Relaxed structures from a DFT study of an O vacancy near the interface of amorphous SiO2 on β-Ga2O3(-201)

They can include metastable forms and reference structures, such as a clean host or a free molecule. Learned potentials proposed many of the starting structures, and made any amorphous part.

A periodic cell (Ga60O155Si33), relaxed in r2SCAN:
248
Lattice="10.5862 0 0 0.3246 10.5813 0 0 0 27.0751" pbc="T T T"
Ga 4.092 6.85 0.269
Ga 7.997 0.6 0.388
Ga 10.269 2.869 0.648
Ga 1.765 4.753 0.692
O 3.517 5.17 0.812
O 9.796 1.081 0.888
O 5.816 7.183 0.88
O 8.051 9.399 0.897
O 1.436 3.001 1.122
O 8.983 6.543 1.053
Ga 6.372 8.844 1.299
O 10.751 8.882 1.296
O 6.95 1.665 1.415
O 3.021 7.985 1.368
O 4.104 2.4 1.488
O 6.296 4.495 1.456
O 5.182 10.149 1.533
O 9.079 3.853 1.574
O 0.842 5.959 1.712
Ga 4.56 4.124 2.206
Ga 5.327 1.244 2.343
Ga 7.446 3.262 2.317
Ga 6.572 6.126 2.328
Ga 9.009 8.426 2.268
Ga 3.487 9.68 2.283
Ga 0.052 0.059 2.373
Ga 1.466 7.559 2.419
Ga 2.479 2.159 2.462
Ga 9.694 5.455 2.541
O 7.174 8 2.971
O 0.785 1.523 3.305
O 1.672 9.353 3.31
O 9.461 10.021 3.312
O 3.449 0.777 3.439
O 2.976 3.731 3.406
O 7.944 5.298 3.443
O 5.057 5.715 3.372
O 10.022 7.274 3.423
O 5.78 2.9 3.46
O 4.487 8.591 3.625
O 6.335 0.131 3.657
O 8.536 2.266 3.657
O 10.716 4.373 3.741
O 2.296 6.573 3.8
Ga 7.999 0.613 4.202
Ga 10.222 2.684 4.22
Ga 1.829 4.857 4.248
Ga 4.027 6.925 4.241
Ga 6.141 9.069 4.236
Ga 1.534 9.432 5.221
Ga 3.398 0.941 5.3
Ga 5.585 3.088 5.272
Ga 7.769 5.225 5.294
Ga 9.925 7.329 5.292
O 3.208 9.845 5.841
O 5.08 1.412 5.872
O 7.279 3.551 5.866
O 9.457 5.652 5.892
O 1.018 7.784 5.858
O 0.04 0.051 6.002
O 6.575 6.419 6.013
O 8.718 8.52 5.997
O 7.874 0.724 6.069
O 2.243 2.154 6.069
O 10.084 2.817 6.084
O 4.426 4.263 6.077
O 1.669 4.928 6.106
O 3.845 7.043 6.093
O 6.001 9.167 6.068
Ga 9.382 10.044 7.043
Ga 6.084 0.367 7.127
Ga 0.691 1.566 7.088
Ga 8.29 2.467 7.089
Ga 2.886 3.676 7.118
Ga 10.498 4.553 7.117
Ga 5.045 5.799 7.09
Ga 2.076 6.677 7.085
Ga 7.19 7.93 7.092
Ga 4.228 8.805 7.112
O 9.492 1.223 8.091
O 3.27 5.423 8.114
O 0.53 6.09 8.13
O 5.441 7.554 8.087
O 2.679 8.206 8.108
O 7.602 9.681 8.079
O 4.846 10.359 8.113
O 6.764 1.883 8.177
O 1.097 3.32 8.158
O 8.943 3.955 8.177
O 1.697 0.492 8.319
O 6.089 4.727 8.313
O 8.239 6.823 8.289
O 10.405 8.96 8.251
O 3.911 2.617 8.373
Ga 9.929 7.287 8.83
Ga 7.764 5.158 8.91
Ga 1.508 9.396 8.86
Ga 3.373 0.949 8.975
Ga 5.586 3.074 8.97
Ga 9.34 1.345 9.935
Ga 7.417 9.828 9.95
Ga 0.947 3.43 10.037
Ga 3.119 5.534 9.97
Ga 5.261 7.679 9.951
O 6.984 8.098 10.406
O 9.143 10.251 10.406
O 4.814 5.976 10.465
O 0.409 1.774 10.582
O 2.628 3.885 10.61
O 9.812 7.313 10.684
O 4.176 8.928 10.676
O 1.311 9.431 10.694
O 5.967 0.376 10.818
O 3.143 1.151 10.788
O 5.602 3.245 10.827
O 7.651 5.204 10.784
O 2.018 6.779 10.755
O 10.35 4.58 10.928
O 8.309 2.293 11.266
Ga 7.971 7.044 11.609
Ga 10.215 9.176 11.607
Ga 0.49 6.184 11.689
Ga 2.689 8.373 11.741
Ga 5.73 4.932 11.799
Ga 1.484 0.702 11.903
Ga 6.417 1.849 11.981
Ga 3.542 2.806 12.009
Ga 8.764 4.14 11.987
Ga 4.661 10.457 11.954
O 8.644 8.652 12.468
O 10.377 0.169 12.646
O 6.364 6.479 12.628
O 2.936 10.006 12.69
O 4.754 1.592 12.791
O 4.196 4.424 12.838
O 0.694 7.86 12.828
Ga 9.12 1.41 12.933
O 1.926 2.31 12.927
O 8.964 5.949 12.946
O 1.417 5.16 13.01
O 3.646 7.288 12.998
O 6.974 3.682 13.167
O 5.695 9.378 13.181
O 7.475 0.748 13.347
O 9.683 3.105 13.35
Ga 7.473 9.515 13.544
Ga 3.092 5.689 13.594
Ga 0.841 3.542 13.736
Ga 5.378 7.64 13.715
Si 8.404 6.573 14.423
O 7.376 7.85 14.531
Si 0.553 7.884 14.463
Si 6.979 3.858 14.826
O 0.864 9.384 14.94
O 9.771 7.223 15.045
O 1.66 6.862 15.062
O 7.782 5.25 15.162
O 0.731 4.192 15.449
O 4.823 7.237 15.399
O 7.654 2.545 15.521
O 5.484 3.95 15.487
O 9.244 0.38 15.624
O 3.14 5.149 15.636
Si 1.503 5.494 15.951
Si 0.476 10.43 16.103
O 1.125 1.138 16.32
Si 8.09 1.259 16.394
O 3.201 2.79 16.43
Si 4.167 4.079 16.395
Si 4.852 8.03 16.762
O 3.911 9.377 16.839
O 6.837 0.347 16.887
O 6.378 8.474 17.157
Si 2.1 2.001 17.319
O 0.966 5.928 17.385
O 0.507 9.523 17.43
O 8.88 1.703 17.722
O 4.482 4.561 17.914
O 4.237 7.133 17.985
Si 6.747 9.791 18.009
O 3.021 1.054 18.224
O 8.072 4.128 18.17
Si 3.811 10.109 18.296
O 1.283 2.935 18.369
O 9.137 6.416 18.675
Si 4.864 5.894 18.794
O 6.465 6.122 18.793
Si 10.758 6.262 18.759
O 5.362 10.13 18.84
Si 8.416 2.717 18.872
Si 0.999 9.194 18.938
O 7.999 9.538 19.02
Si 7.892 5.459 19.081
O 2.587 9.429 19.14
O 0.743 7.65 19.308
O 7.042 2.197 19.575
Si 0.591 3.439 19.761
O 0.519 5.053 19.754
O 10.566 10.1 19.828
O 9.681 2.828 19.866
O 4.296 5.861 20.308
Si 9.018 9.81 20.264
O 7.903 4.977 20.625
O 8.145 0.48 21.101
Si 6.956 1.554 21.076
O 1.339 3.063 21.122
O 5.534 0.835 21.348
O 9.103 8.584 21.321
O 3.334 10.252 21.736
Si 4.399 5.565 21.916
Si 7.32 4.359 22.011
O 3.554 2.286 22.071
O 7.355 2.741 22.094
O 5.75 4.711 22.148
Si 4.14 0.804 22.175
O 3.044 4.775 22.338
Si 2.354 3.313 22.352
O 0.895 8.793 22.534
Si 9.836 8.698 22.773
Si 2.186 9.758 22.84
O 4.529 6.862 22.878
O 8.298 4.949 23.146
O 1.239 0.568 23.348
O 9.348 10.074 23.505
O 9.304 7.4 23.589
O 4.464 0.56 23.741
O 1.587 3.055 23.78
O 3.069 9.139 24.038
Si 8.282 6.24 24.124
O 6.732 6.6 24.265
Si 5.235 7.19 24.331
Si 1.078 1.679 24.494
O 5.577 8.775 24.5
Si 4.411 9.861 24.642
Si 9.086 0.263 24.928
O 10.084 1.583 24.894
O 4.285 6.736 25.545
O 8.758 5.817 25.594
O 7.758 0.775 25.666
O 1.89 1.385 25.872
O 9.927 9.649 25.917
O 4.184 10.304 26.172
O 0.291 7.224 26.344
O 1.823 9.422 26.407
O 10.723 4.623 26.719
Si 0.407 8.786 26.719
Si 9.817 6.045 26.766
Si 2.415 0.136 26.853

A periodic cell (Ga60O155Si33, charge +1, net moment 1 μB), relaxed in r2SCAN:
248
Lattice="10.5862 0 0 0.3246 10.5813 0 0 0 27.0751" pbc="T T T"
Ga 4.086 6.785 0.324
Ga 7.965 0.56 0.373
Ga 10.242 2.878 0.641
Ga 1.769 4.72 0.714
O 9.748 1.092 0.879
O 3.515 5.116 0.896
O 5.8 7.136 0.933
O 8.023 9.359 0.88
O 1.413 2.961 1.119
O 9.045 6.596 1.058
Ga 6.351 8.811 1.326
O 10.755 8.976 1.295
O 6.89 1.596 1.402
O 3.016 7.951 1.44
O 4.05 2.324 1.497
O 9.042 3.856 1.547
O 6.281 4.436 1.466
O 5.047 10.05 1.507
O 0.847 5.934 1.728
Ga 4.557 4.045 2.24
Ga 9.016 8.363 2.224
Ga 5.272 1.155 2.339
Ga 7.424 3.189 2.293
Ga 10.535 0.05 2.391
Ga 6.564 6.064 2.353
Ga 2.442 2.127 2.501
Ga 9.692 5.428 2.543
Ga 1.459 7.498 2.505
Ga 3.577 9.445 2.561
O 7.204 7.944 2.968
O 0.755 1.472 3.289
O 1.709 9.305 3.331
O 9.409 9.968 3.322
O 3.405 0.671 3.433
O 7.961 5.293 3.447
O 5.087 5.596 3.425
O 10.074 7.266 3.423
O 5.75 2.813 3.454
O 2.968 3.655 3.452
O 6.302 0.027 3.622
O 8.523 2.206 3.613
O 10.716 4.311 3.714
O 4.595 8.421 3.737
O 2.337 6.486 3.828
Ga 7.944 0.577 4.202
Ga 10.189 2.643 4.232
Ga 1.812 4.789 4.284
Ga 4.065 6.765 4.341
Ga 6.255 8.951 4.312
Ga 3.39 0.903 5.324
Ga 5.566 3.065 5.273
Ga 7.755 5.211 5.305
Ga 9.916 7.309 5.303
Ga 1.526 9.399 5.265
O 7.272 3.522 5.835
O 3.22 9.794 5.832
O 5.078 1.375 5.852
O 9.457 5.622 5.875
O 1.019 7.74 5.855
O 0.025 0.029 5.997
O 6.553 6.409 6.009
O 8.691 8.497 5.98
O 7.854 0.7 6.06
O 2.228 2.123 6.062
O 10.066 2.787 6.08
O 4.412 4.243 6.082
O 1.653 4.888 6.128
O 6.008 9.143 6.11
O 3.832 6.995 6.151
Ga 6.072 0.344 7.144
Ga 0.675 1.544 7.105
Ga 8.271 2.447 7.093
Ga 2.874 3.644 7.142
Ga 10.485 4.53 7.131
Ga 5.036 5.766 7.144
Ga 2.065 6.644 7.121
Ga 7.182 7.904 7.136
Ga 4.221 8.775 7.148
Ga 9.363 10.025 7.053
O 9.478 1.203 8.091
O 3.26 5.385 8.142
O 0.515 6.064 8.137
O 5.438 7.525 8.115
O 2.663 8.186 8.117
O 7.607 9.663 8.09
O 4.833 10.339 8.116
O 6.748 1.865 8.167
O 1.086 3.289 8.164
O 8.929 3.934 8.167
O 10.402 8.929 8.231
O 1.696 0.463 8.307
O 6.098 4.691 8.315
O 8.244 6.788 8.283
O 3.911 2.582 8.371
Ga 9.925 7.268 8.848
Ga 7.765 5.133 8.935
Ga 1.494 9.378 8.873
Ga 3.361 0.923 8.995
Ga 5.577 3.047 8.992
Ga 9.34 1.333 9.95
Ga 3.121 5.513 10.005
Ga 5.262 7.657 9.989
Ga 7.424 9.81 9.969
Ga 0.949 3.413 10.055
O 6.994 8.076 10.399
O 9.154 10.231 10.395
O 4.824 5.945 10.473
O 0.417 1.752 10.576
O 2.634 3.856 10.618
O 9.811 7.303 10.692
O 4.171 8.917 10.676
O 1.306 9.419 10.699
O 5.965 0.367 10.809
O 3.14 1.133 10.8
O 5.612 3.231 10.839
O 7.657 5.193 10.796
O 2.01 6.766 10.754
O 10.348 4.568 10.928
O 8.313 2.28 11.277
Ga 7.973 7.037 11.623
Ga 10.215 9.17 11.618
Ga 0.484 6.173 11.703
Ga 2.682 8.362 11.747
Ga 5.736 4.914 11.831
Ga 1.482 0.695 11.921
Ga 6.422 1.828 11.981
Ga 3.54 2.798 12.039
Ga 8.767 4.13 12.002
Ga 4.656 10.447 11.963
O 8.637 8.656 12.464
O 6.367 6.479 12.63
O 10.374 0.164 12.651
O 2.933 9.994 12.698
O 4.759 1.581 12.794
O 0.702 7.865 12.825
O 1.922 2.301 12.94
O 4.192 4.418 12.856
Ga 9.123 1.404 12.971
O 1.424 5.147 13.008
O 8.984 5.958 12.95
O 3.656 7.274 12.982
O 6.987 3.708 13.17
O 5.7 9.372 13.174
O 7.47 0.747 13.353
O 9.69 3.102 13.363
Ga 3.088 5.693 13.615
Ga 7.474 9.514 13.558
Ga 5.379 7.639 13.715
Ga 0.847 3.541 13.758
Si 8.429 6.59 14.43
Si 0.573 7.896 14.462
O 7.385 7.852 14.533
Si 7.005 3.89 14.83
O 0.893 9.389 14.944
O 1.678 6.858 15.039
O 9.789 7.249 15.048
O 7.823 5.267 15.171
O 4.807 7.255 15.393
O 7.673 2.571 15.513
O 5.52 4.014 15.497
O 0.753 4.204 15.464
O 9.272 0.414 15.582
O 3.153 5.172 15.665
Si 1.516 5.513 15.965
Si 0.503 10.466 16.077
O 1.164 1.173 16.242
Si 8.129 1.29 16.38
O 3.28 2.788 16.37
Si 4.2 4.109 16.403
Si 4.843 8.056 16.753
O 3.884 9.389 16.838
O 6.876 0.387 16.881
O 6.371 8.518 17.111
Si 2.139 2.035 17.238
O 0.961 5.994 17.375
O 0.52 9.608 17.436
O 8.964 1.745 17.679
O 4.489 4.581 17.934
O 4.266 7.157 17.992
Si 6.749 9.822 17.976
O 3.013 1.092 18.191
O 1.325 3.029 18.235
O 8.231 4.199 18.17
Si 3.805 10.148 18.282
O 9.17 6.502 18.726
Si 8.546 2.768 18.838
Si 4.899 5.921 18.799
O 6.504 6.115 18.769
Si 0.203 6.324 18.77
O 5.365 10.166 18.806
Si 0.995 9.264 18.946
O 7.996 9.54 18.981
Si 7.948 5.504 19.093
O 2.584 9.499 19.157
O 0.777 7.713 19.312
O 7.15 2.281 19.508
Si 0.704 3.482 19.671
O 0.576 5.093 19.739
O 9.81 2.836 19.846
O 10.531 10.152 19.832
Si 8.978 9.832 20.243
O 4.358 5.939 20.329
O 7.936 5.026 20.642
O 1.609 3.054 20.924
Si 6.932 1.645 20.987
O 8.002 0.454 21.088
O 5.398 1.139 21.115
O 9.099 8.594 21.285
O 3.286 10.397 21.693
Si 4.43 5.631 21.934
Si 7.339 4.401 22.016
Si 4.163 0.877 22.122
O 7.367 2.781 22.052
O 5.774 4.768 22.175
Si 2.35 3.39 22.319
O 3.068 4.833 22.317
O 3.509 2.295 22.493
O 0.893 8.86 22.518
Si 9.83 8.713 22.731
Si 2.131 9.904 22.78
O 4.537 6.899 22.956
O 1.08 0.696 23.204
O 8.286 4.972 23.19
O 4.826 0.312 23.482
O 9.282 10.06 23.47
O 1.298 3.245 23.577
O 9.324 7.413 23.554
O 3.022 9.38 24.033
Si 8.298 6.283 24.138
Si 0.838 1.857 24.276
O 6.752 6.669 24.329
Si 5.211 7.135 24.445
Si 4.465 9.941 24.572
O 9.876 1.694 24.737
O 5.425 8.703 24.837
Si 9.035 0.275 24.867
O 8.838 5.923 25.605
O 4.262 6.544 25.606
O 7.699 0.653 25.662
O 1.684 1.6 25.657
O 10.122 9.772 25.835
O 3.878 0.183 25.948
O 0.397 7.332 26.388
Si 2.413 0.462 26.559
O 1.959 9.611 26.593
O 0.175 4.676 26.718
Si 0.512 8.908 26.74
Si 9.908 6.133 26.768

A periodic cell (Ga60O155Si33, charge +2), relaxed in r2SCAN:
248
Lattice="10.5862 0 0 0.3246 10.5813 0 0 0 27.0751" pbc="T T T"
Ga 4.152 6.739 0.294
Ga 7.961 0.433 0.368
Ga 1.828 4.964 0.389
O 1.694 2.043 0.692
O 3.561 5.014 0.776
O 5.845 7.051 0.933
O 8.045 9.238 0.901
O 9.7 0.736 1.043
O 9.179 6.523 1.042
Ga 10.467 2.34 1.266
Ga 6.371 8.724 1.34
O 6.981 1.539 1.414
O 6.377 4.354 1.43
O 3.027 7.886 1.41
O 10.755 8.825 1.371
O 4.184 2.24 1.5
O 9.299 3.673 1.487
O 5.087 9.987 1.511
O 0.983 5.762 1.776
Ga 4.638 3.962 2.209
Ga 9.039 8.232 2.238
Ga 5.399 1.08 2.334
Ga 7.535 3.142 2.281
Ga 6.62 5.974 2.343
Ga 2.604 2.004 2.483
Ga 9.793 5.316 2.469
Ga 1.478 7.407 2.506
Ga 10.901 10.382 2.542
Ga 3.626 9.348 2.551
O 0.672 1.578 3.014
O 7.245 7.815 2.983
O 2.94 3.618 3.299
O 3.37 0.572 3.444
O 8.033 5.121 3.381
O 5.112 5.511 3.367
O 10.137 7.139 3.417
O 1.737 9.258 3.362
O 5.809 2.753 3.454
O 9.426 9.798 3.456
O 8.585 2.108 3.602
O 6.678 10.51 3.61
O 0.171 4.226 3.719
O 4.652 8.329 3.711
O 2.392 6.441 3.835
Ga 7.982 0.488 4.231
Ga 10.191 2.611 4.314
Ga 1.851 4.739 4.259
Ga 4.127 6.677 4.346
Ga 6.308 8.852 4.325
Ga 5.614 2.994 5.279
Ga 7.798 5.134 5.277
Ga 9.946 7.238 5.303
Ga 1.567 9.321 5.339
Ga 3.422 0.826 5.361
O 5.121 1.296 5.828
O 7.326 3.446 5.821
O 3.277 9.705 5.823
O 9.492 5.543 5.856
O 1.052 7.658 5.852
O 2.24 2.062 6.026
O 4.438 4.179 6.046
O 6.588 6.343 5.956
O 8.725 8.429 5.981
O 0.387 10.579 5.97
O 7.886 0.645 6.072
O 10.092 2.73 6.122
O 1.69 4.821 6.106
O 3.877 6.923 6.145
O 6.046 9.074 6.109
Ga 0.705 1.492 7.145
Ga 8.29 2.394 7.134
Ga 2.901 3.586 7.138
Ga 5.07 5.699 7.141
Ga 2.103 6.571 7.124
Ga 7.219 7.837 7.138
Ga 9.388 9.971 7.071
Ga 6.105 0.283 7.156
Ga 10.511 4.481 7.153
Ga 4.267 8.702 7.164
O 9.508 1.146 8.104
O 3.293 5.32 8.136
O 0.543 6.011 8.13
O 5.479 7.454 8.109
O 2.692 8.125 8.101
O 7.639 9.606 8.088
O 4.863 10.281 8.106
O 6.762 1.814 8.167
O 1.122 3.235 8.162
O 8.955 3.882 8.182
O 10.45 8.868 8.207
O 1.746 0.388 8.285
O 3.943 2.513 8.342
O 6.136 4.623 8.29
O 8.283 6.721 8.264
Ga 9.954 7.218 8.853
Ga 1.533 9.314 8.886
Ga 3.398 0.862 9.008
Ga 5.592 2.999 9.005
Ga 7.787 5.083 8.953
Ga 9.361 1.293 9.98
Ga 3.143 5.475 10.013
Ga 5.282 7.612 9.999
Ga 7.445 9.768 9.977
Ga 0.973 3.379 10.07
O 7.018 8.029 10.377
O 9.181 10.18 10.373
O 4.853 5.894 10.459
O 0.453 1.707 10.555
O 2.666 3.812 10.606
O 2.022 6.733 10.735
O 9.827 7.268 10.689
O 4.179 8.881 10.651
O 1.323 9.382 10.697
O 5.98 0.339 10.787
O 3.161 1.095 10.799
O 5.632 3.202 10.84
O 7.675 5.162 10.802
O 10.364 4.534 10.924
O 8.33 2.25 11.286
Ga 7.983 7.009 11.63
Ga 10.228 9.14 11.623
Ga 0.5 6.145 11.704
Ga 2.696 8.331 11.746
Ga 1.496 0.671 11.931
Ga 5.751 4.883 11.856
Ga 6.441 1.792 11.973
Ga 8.779 4.102 12.015
Ga 4.666 10.422 11.96
Ga 3.555 2.779 12.059
O 8.638 8.638 12.454
O 10.378 0.148 12.636
O 6.37 6.468 12.626
O 2.946 9.964 12.693
O 4.777 1.555 12.788
O 0.711 7.854 12.816
O 1.929 2.282 12.934
O 4.194 4.401 12.865
Ga 9.136 1.377 13.029
O 1.443 5.123 12.997
O 8.995 5.94 12.953
O 3.674 7.241 12.963
O 5.714 9.348 13.147
O 6.986 3.715 13.17
O 7.472 0.724 13.35
O 9.704 3.081 13.371
Ga 3.093 5.681 13.641
Ga 7.481 9.492 13.563
Ga 5.384 7.627 13.724
Ga 0.862 3.526 13.767
Si 8.438 6.583 14.433
O 7.385 7.84 14.537
Si 0.574 7.903 14.455
Si 6.993 3.906 14.836
O 0.866 9.401 14.937
O 1.685 6.865 15.016
O 9.793 7.253 15.041
O 7.83 5.269 15.177
O 4.781 7.306 15.398
O 7.657 2.584 15.499
O 5.514 4.056 15.509
O 0.755 4.22 15.455
O 9.254 0.453 15.576
O 3.143 5.194 15.684
Si 1.498 5.536 15.967
O 1.152 1.22 16.148
Si 0.495 10.504 16.054
Si 8.102 1.315 16.386
O 3.295 2.801 16.36
Si 4.196 4.134 16.425
Si 4.799 8.098 16.765
O 6.839 0.418 16.863
O 3.831 9.424 16.858
O 6.321 8.566 17.142
Si 2.099 2.076 17.18
O 0.887 6.052 17.34
O 0.532 9.693 17.436
O 8.908 1.78 17.696
O 4.464 4.611 17.958
O 4.218 7.181 17.985
Si 6.696 9.886 17.985
O 1.246 3.096 18.116
O 2.899 1.123 18.182
O 8.151 4.222 18.242
Si 3.748 10.198 18.295
Si 10.728 6.375 18.749
O 9.107 6.532 18.745
Si 4.846 5.965 18.823
O 6.45 6.157 18.837
O 5.313 10.261 18.803
Si 8.498 2.784 18.878
Si 0.965 9.32 18.952
O 7.94 9.631 18.997
Si 7.893 5.539 19.156
O 2.555 9.537 19.201
O 0.72 7.765 19.281
O 7.117 2.278 19.571
Si 0.682 3.527 19.58
O 0.533 5.134 19.695
O 9.803 2.864 19.838
O 10.492 10.208 19.828
Si 8.941 9.888 20.249
O 4.272 6.023 20.342
O 1.708 3.11 20.738
O 7.891 5.083 20.719
Si 6.894 1.665 21.061
O 7.985 0.487 21.154
O 9.073 8.606 21.235
O 5.371 1.135 21.264
O 3.282 10.386 21.809
Si 4.337 5.726 21.948
O 7.287 2.838 22.103
Si 7.229 4.456 22.066
Si 4.099 0.932 22.239
Si 2.268 3.465 22.207
O 5.665 4.841 22.189
O 2.982 4.91 22.32
O 3.385 2.347 22.52
O 0.856 8.866 22.525
Si 9.797 8.679 22.682
Si 1.999 10.012 22.783
O 0.833 0.802 22.877
O 4.458 7.009 22.976
O 1.033 3.352 23.293
O 8.06 5.029 23.321
O 9.338 7.341 23.453
O 9.154 9.938 23.485
O 4.669 0.446 23.677
Si 0.531 1.96 23.945
Si 8.202 6.408 24.141
O 2.712 9.712 24.231
O 6.723 7.044 24.327
O 9.593 1.725 24.439
Si 5.12 7.299 24.459
Si 8.933 0.267 24.795
Si 4.196 10.173 24.775
O 5.04 8.838 25.049
O 1.389 1.72 25.308
O 8.784 6.116 25.617
O 4.284 6.489 25.588
O 7.629 0.543 25.685
O 10.206 9.928 25.798
O 3.589 0.536 26.098
O 0.445 7.532 26.356
Si 2.075 0.934 26.503
O 0.361 4.93 26.462
Si 9.981 6.27 26.652
Si 0.511 9.093 26.818
O 1.811 10.075 27.039
